PET-OMat-S (machine-learned potential) run on tetragonal CdCr2S4 (cadmium chromium sulfide) (space group I4_1/amd, No. 141), Cu-on-Cd substitution (Cu_{Cd}), 1 of 4 replaced finished: substitution energy = 0.70 eV